Compound	Space group	Functional	Energy above the convex hull [meV per atom]	ρ_calc [g/cm3]
Sr2NbVO6	I4/m	r²SCAN+U	0.0	5.54